{"compound": "SrNb2O6(101) [P21/c] with a Hf3Si2(100) [P4/mbm] overlayer", "method": "r2SCAN+rVV10", "remark": "this method failed a lab check: work of separation", "interface separation energy [J/m²]": 2.69}